{"compound": "GaHg2CuS4", "space_group": "I-4", "method": "r2SCAN", "heat of formation [eV/atom]": -0.46}
{"compound": "Cu3GeTa2NbO11", "space_group": "C2/c", "method": "r2SCAN+U", "heat of formation [eV/atom]": -2.24}
{"compound": "Si5P6H2", "space_group": "I-43m", "method": "r2SCAN", "heat of formation [eV/atom]": -0.14}
{"compound": "Bi4Ag3Y3", "space_group": "P3m1", "system": "no spin", "method": "r2SCAN+rVV10", "heat of formation [eV/atom]": -0.52}
{"compound": "Ho3AsSeS", "space_group": "P6_3mc", "method": "r2SCAN+rVV10", "heat of formation [eV/atom]": -2.08}
{"compound": "Pd8LuCa7", "space_group": "Pm-3m", "method": "r2SCAN", "heat of formation [eV/atom]": -0.71}
{"compound": "InY4S3", "space_group": "Pm-3m", "method": "r2SCAN", "heat of formation [eV/atom]": -1.78}
{"compound": "ZnSrOTe", "space_group": "R3m", "method": "r2SCAN", "heat of formation [eV/atom]": -1.83}
{"compound": "Ir2FeSn", "space_group": "I4/mmm", "method": "r2SCAN", "heat of formation [eV/atom]": -0.14}
{"compound": "MgTmLiS3", "space_group": "Imm2", "method": "r2SCAN+rVV10", "heat of formation [eV/atom]": -1.99}
{"compound": "Sn19Ge4", "space_group": "I-43m", "method": "r2SCAN", "heat of formation [eV/atom]": 0.10}
{"compound": "InTlSeS", "space_group": "R3m", "method": "r2SCAN", "heat of formation [eV/atom]": -0.67}
{"compound": "Ni20Ti3P6", "space_group": "R3m", "method": "r2SCAN", "heat of formation [eV/atom]": -0.43}
{"compound": "K6O2Se", "space_group": "P-31m", "method": "r2SCAN+rVV10", "heat of formation [eV/atom]": -1.18}
{"compound": "titanium dioxide (TiO2)", "space_group": "P2/m", "method": "r2SCAN", "heat of formation [eV/atom]": -3.26, "experimental value": "TiO2 (phase not stated): formation enthalpy = -912 kJ/mol (rhombic form)"}
{"compound": "Nb2NaCN2", "space_group": "P6_3/mmc", "method": "r2SCAN", "heat of formation [eV/atom]": -0.83}
{"compound": "GaCoO3", "space_group": "C2/m", "method": "r2SCAN", "heat of formation [eV/atom]": -1.65}
{"compound": "BeMgSe2", "space_group": "I-42d", "method": "r2SCAN", "heat of formation [eV/atom]": -1.16}
{"compound": "AgSi2As3", "space_group": "Cc", "method": "r2SCAN", "heat of formation [eV/atom]": -0.02}
{"compound": "Ni2SmSi2", "space_group": "I4/mmm", "method": "PBEsol", "heat of formation [eV/atom]": -0.90}
{"compound": "Cr3V5Ta4", "space_group": "P-6m2", "method": "r2SCAN", "heat of formation [eV/atom]": -0.08}
{"compound": "AlInCu2SeS3", "space_group": "P1", "method": "r2SCAN", "heat of formation [eV/atom]": -0.77}
{"compound": "SrAg2SiSe4", "space_group": "I-42m", "method": "r2SCAN", "heat of formation [eV/atom]": -0.87}
{"compound": "Ca5Al2P6", "space_group": "Pbam", "method": "r2SCAN", "heat of formation [eV/atom]": -1.21}
{"compound": "TaZrC2", "space_group": "R-3m", "method": "PBEsol", "heat of formation [eV/atom]": -0.85}
{"compound": "CdBe5Se6", "space_group": "P-4m2", "method": "HSE06", "heat of formation [eV/atom]": -0.86}
{"compound": "MnZnSe2", "space_group": "P-4m2", "method": "HSE06", "heat of formation [eV/atom]": -0.96}
{"compound": "Cd2TeS", "space_group": "P-4m2", "method": "r2SCAN", "heat of formation [eV/atom]": -0.66}
{"compound": "Zn5Cu9", "space_group": "R-3m", "method": "r2SCAN", "heat of formation [eV/atom]": -0.04}
{"compound": "Os8WTaHf2Sc4", "space_group": "P4/mmm", "method": "r2SCAN", "heat of formation [eV/atom]": -0.56}
{"compound": "Be3Zn2Si5N10", "space_group": "Pc", "method": "HSE06", "heat of formation [eV/atom]": -1.11}
{"compound": "Fe3InO6", "space_group": "Ia-3", "method": "r2SCAN+U", "heat of formation [eV/atom]": -1.71}